Within rMS-RPBEl, Sn3CuNi2 (R-3c) is found to have a mean density of states in a window of roughly ±0.4 eV centred on E_F of 0.464 states/eV per atom.
MgFe2O3 (C2/m) was studied in DFT-PBEsol, where its mean density of states in a window of roughly ±0.4 eV centred on E_F equals 0.401 states/eV per atom, its DOS spin polarization near E_F equals -85.76 % and its largest atomic spin magnetic moment equals 3.593 Bohr magnetons.
Within BEEF-vdW, HfZr2PdNi3As4 (Pm) is found to have a mean density of states in a window of roughly ±0.4 eV centred on E_F of 0.362 states/eV per atom.
Within r2SCAN+SOC, Ni7PtSn8 (P-3m1) (uniaxial strain ε = -2.25% along [1-100]) is found to have a mean density of states in a window of roughly ±0.4 eV centred on E_F of 0.437 states/eV per atom.